Computed values

Q: What does HSE06 ΔSCF on r2SCAN+rVV10 geometries give for a surface O atom (bonded to H and 2 La, and to Ta of the adsorbate; 0.1 Å above the adsorbate-free surface's top heavy atom) beside the adsorbed product of the step O-Ta(NtBu)(NEt2)2* + H2O → O-Ta(NtBu)(NEt2)(OH)* + HNEt2 (earlier: Ta(NtBu)(NEt2)3 binds at O-H and loses NEt2 as HNEt2) on hydroxylated hexagonal La2O3(0001) (10.0 OH/nm²) (adsorbed at an areal density of 0.83/nm²) (remark: its lab check passed, but had no case like this; one of several forms of this termination; the surface is metastable, as it has a lower form; the product may have lower forms; a little less sure, as it converged slowly)?
A: The O 1s binding energy (referenced to the vacuum level of the adsorbate-free surface, calibrated to one measured line) is 534.74 eV.

Task: estimate the r2SCAN+rVV10 with HSE06 band edges result for an yttrium-on-germanium substitution in triclinic Ge4Se3S (#2) (ordered alloy, site 2i, nearest neighbors S ×1 and Se ×2, mean distance 2.53 Å, μ set to pure-element values) (remark: not converged with the cell's size; not checked against measurements).
Answer: formation energy with the Fermi level at midgap -3.85 eV and most stable charge state with the Fermi level at midgap 1 e

Q: What does DFT-r2SCAN give for a Ga atom (bonded to 4 O; 3.61 Å from the defect) at an O vacancy (charge +2; the missing O was bonded to 1 In, 1 Ga and 1 Zn; nearest metals In at 2.2 Å, Ga at 2.3 Å, Zn at 2.4 Å, Zn at 3.2 Å and Zn at 3.3 Å) in amorphous In-Ga-Zn oxide (In:Ga:Zn = 1:1:2) (remark: not checked against measurements; a learned potential made the glass; without the cell's charged background, about 0.2 eV higher per unit of positive charge; with the core hole its sign may differ)?
A: The ΔEB(Ga 1s, initial state) with respect to the pristine-film Ga average is -0.39 eV and the ΔEB(Ga 1s, initial state) with respect to the same site in the defect-free cell is -0.10 eV.

Task: estimate the r2SCAN+rVV10 on r2SCAN geometries result for amorphous SnO2 with one added Mg atom (Fermi energy at midgap) (remark: not checked against measurements; a learned potential made the glass).
Answer: thermodynamically stable charge state 2 e

Task: estimate the DFT-HSE06 result for an interstitial H defect in the near-interface region of an amorphous Al2O3/bixbyite In2O3(001) stack (bixbyite In2O3, 1.3 Å from interface 2, O CN = 1 at q = +1, In CN = 1 at q = -1) (remark: one site in one model; one charge is only metastable; its depth differs with its charge; this method missed its lab check).
Answer: charge-transition level (+1/-1) above the valence band edge of bixbyite In2O3 3.96 eV, transition level below conduction band of bixbyite In2O3 (+1/-1) -1.35 eV, Fermi level above the amorphous Al2O3 VBM at which charge states +1 and -1 have equal formation energy 3.50 eV and thermodynamic transition level (+1/-1), energy below the conduction band minimum of amorphous Al2O3 1.94 eV

Task: estimate the harmonic transition-state theory on r2SCAN+rVV10//rev-vdW-DF2 result for Al(CH3)3Cl* → Al(CH3)3* + Cl* on the Al-terminated D0₂₃ ZrAl3(110) surface (remark: the same calculation in rev-vdW-DF2 missed its lab check on barriers).
Answer: 200 °C forward rate constant, log10(k/s⁻¹) 6.8, 300 °C forward rate constant, log10(k/s⁻¹) 8.1, 400 °C forward rate constant, log10(k/s⁻¹) 9.0 and log10 kb (s⁻¹ per site, unit coverages) at 300 °C 2.0

Task: estimate the r2SCAN+rVV10 on rescaled PBEsol geometries result for the step running along the [1-12] direction on the (110) facet of cubic Rh (#225) (vicinal model: unreconstructed (5 3 -1), single-height steps, terrace width = 4.4 Å) (remark: run without spin, though a magnetic state lies lower; rough, as it depends on the slab's thickness; such dipoles came out smaller than the few measured ones).
Answer: step dipole per period along the edge (positive values lower the work function) -0.030 D

Task: estimate the r2SCAN ΔSCF on r2SCAN+rVV10 geometries result for an N atom (bonded to 2 C and Hf) of intact adsorbed HfCp(NMe2)3 on bare Cu2O(111) (coverage 0.81 per nm²) (remark: its lab check passed, but had no case like this; another termination may be more stable; the surface is metastable, as it has a lower form; partly dissociated, with a bond stretched by over 18%).
Answer: N 1s binding energy (referenced to the vacuum level of the adsorbate-free surface, calibrated to one measured line) 402.95 eV

Q: What does RPBE give for TaAl3 (I4/mmm) (D022 structure, in compression along [110], other stresses relaxed)?
A: The compressive load per unit instantaneous area at 0.8% axial shortening is 2.32 GPa, the compressive load per unit instantaneous area at 2% axial shortening is 6.15 GPa, the compressive load per unit instantaneous area at 4% axial shortening is 13.5 GPa, the compressive load per unit instantaneous area at 6% axial shortening is 22.2 GPa, the compressive load per unit instantaneous area at 8% axial shortening is 32.5 GPa and the compressive load per unit instantaneous area at 10% axial shortening is 44.6 GPa.

Q: What does LAK on r2SCAN geometries give for an O atom (bonded to 2 In and 2 Zn; 2.99 Å from the defect) at interstitial H (charge +1; as a hydroxyl; nearest metals Zn at 2.3 Å, Zn at 2.4 Å, Zn at 2.5 Å, Zn at 2.6 Å and Zn at 3.1 Å) in amorphous In-Zn mixed oxide with a molar In-to-Zn ratio of 1:5 (remark: such values missed their lab check; a learned potential made the glass; the sign means little, as η is near 1)?
A: The ¹⁷O C_Q is -2.20 MHz.

Q: What does PBEsol on HSE06 geometries give for a complex of a gallium-on-aluminum substitution and a lanthanum-on-aluminum substitution in alpha-Al2O3 (#167) (charge -1, spin 1/2, about C1 symmetry, nucleus: Ga with 5 O at 1.98 to 2.26 Å, part of the defect and with the most spin) (remark: this charge is never the stable one)?
A: The ⁶⁹Ga quadrupolar coupling constant CQ is -18.4 MHz and the Voronoi spin population of the atom is 0.390 electrons.

Task: estimate the rev-vdW-DF2//r2SCAN+rVV10 result for the etch step *TiI + *I → TiI2(g) (the Ti is an adatom, and takes I from the terrace) on Ti(0001) with 3.4×10¹⁴ I/cm² on its terrace (1.19 nm^2 surface supercell) (remark: not checked against measurements; its electronic state is in doubt; r2SCAN+rVV10's magnetism here may be an artefact; the product is barely a minimum).
Answer: surface reaction energy before product desorption -0.11 eV

Q: What does DFT-r2SCAN give for an O atom (bonded to 2 In and 1 Ga; 2.95 Å from the defect) at interstitial H (charge -1; as H on metal; nearest metals In at 1.8 Å, In at 2.3 Å, In at 2.7 Å, In at 3.0 Å and Ga at 3.2 Å) in amorphous In-Ga-Zn oxide (In:Ga:Zn = 3:1:1) (remark: not checked against measurements; a learned potential made the glass; usually not the lowest form at this charge; without the cell's charged background, about 0.2 eV higher per unit of positive charge; with the core hole its sign may differ)?
A: The ΔEB(O 1s, initial state) with respect to the pristine-film O average is -0.49 eV and the ΔEB(O 1s, initial state) with respect to the same site in the defect-free cell is -0.22 eV.

Task: estimate the PW6B95-D3(BJ)//ωB97X-D3(BJ) result for the formation of CH3Si(CH3)2GeH3 from SiH(CH3)3 and GeH2 via gas-phase insertion (remark: the same calculation in ωB97M-V missed its lab check on activation energies; a lower saddle may exist).
Answer: activation enthalpy ΔH‡ at 298 K for the singlet pathway from isolated reactants -36.3 kJ mol⁻¹

Q: What does r2SCAN+rVV10 give for a HfSSe (Se-Hf-S from the bottom) on HfS2 bilayer with the HfS2 layer on AbC and the HfSSe layer on BcA sites (bottom-up stacking notation, uppercase anions, strained into a commensurate 1×1 cell) (remark: not checked against measurements)?
A: The VBM at Γ relative to the vacuum level above is -6.034 eV, the fraction of the VBM state localized on layer 1 from the bottom is 0.00 %, the fraction of the VBM state localized on layer 2 from the bottom is 100 %, the conduction band minimum at M relative to the top vacuum level is -5.101 eV, the proportion of the conduction-band-edge state localised in layer 1 from the bottom is 55 % and the proportion of the conduction-band-edge state localised in layer 2 from the bottom is 45 %.

Q: What does PBEsol on HSE06 geometries give for a bismuth-on-silicon substitution in alpha-quartz SiO2 (charge 0, spin 1/2, about C1 symmetry, nucleus: Si with 4 O at 1.60 to 1.62 Å, 4.27 Å from the atom with the most spin) (remark: the isotropic part lacks core polarization)?
A: The ²⁹Si isotropic hyperfine coupling constant is -13.3 MHz and the ²⁹Si anisotropic hyperfine parameter b (with A∥ = a + 2b) is -1.38 MHz.